First-principles data

Si₂CN₄ in Aea2; DFT (PBEsol); theoretical widest gap near the Fermi level 4.289 eV; theoretical gap between filled and empty levels 4.289 eV
HfTiPt₃Ni₃ in Fmmm; BEEF-vdW (remark: doubtful: it includes the strain energy of another functional's geometry); formation energy -0.73 eV per atom